Computed values

r2SCAN+U gives orthorhombic F4 Mn1 (Cmce) a calculated E_g (direct) of 1.60 eV. HSE06 predicts that tetragonal Be1 F2 (I-4m2) has a calculated E_g (direct) of 10.11 eV. HSE06 gives NaIO4 (P21/c) a calculated E_g (direct) of 3.06 eV and a theoretical density of 4.63 g cm⁻³. As measured, NaIO4 (tetragonal, I41/a) has a density of 4174 kg/m³ (298 K). PBE gives rhombohedral Au1 Cr1 S2 (R-3m) a calculated E_g (direct) of 0.84 eV. HSE06 gives rhombohedral F6 Li2 Sb1 Tl1 (R3) a calculated E_g (direct) of 5.06 eV. r2SCAN+rVV10 predicts that trigonal F6 Gd1 K3 (P-3m1) has a calculated E_g (direct) of 5.42 eV. r2SCAN gives tetragonal Ba1 N4 P2 (I-4m2) a calculated E_g (direct) of 2.82 eV. HSE06 gives orthorhombic Cs2 Ni3 Se4 (Fmmm) a calculated E_g (direct) of 2.31 eV. r2SCAN predicts that SrCa2(O2)3 (P63/mmc) has a calculated E_g (direct) of 3.63 eV. r2SCAN+rVV10 predicts that cubic Cr2 Mn1 Se4 (Fd-3m) has a calculated E_g (direct) of 1.07 eV. r2SCAN gives tetragonal Ag1 Au1 C4 Rb2 (I4/mmm) a calculated E_g (direct) of 2.65 eV. HSE06 predicts that cubic Re1 S1 Te1 (F-43m) has a calculated E_g (direct) of 1.16 eV. HSE06 predicts that ScRhS3 (C2/m) has a calculated E_g (direct) of 2.14 eV. r2SCANh gives geikielite (MgTiO3) a calculated E_g (direct) of 5.04 eV, a theoretical density of 3.93 g cm⁻³ and an E_compound − E_competing phases of -19 meV atom⁻¹. Experimentally, it has a band gap of 3.7 eV (geikielite) and a density of 3.895 g/cm³ (geikielite). HSE06 gives tetragonal Bi1 I2 La1 O2 (P4mm) a calculated E_g (direct) of 2.75 eV. HSE06+D3 predicts that monoclinic P2 Se6 Tb1 Tl1 (P2_1) (remark: 4f levels left out) has a calculated E_g (direct) of 2.22 eV.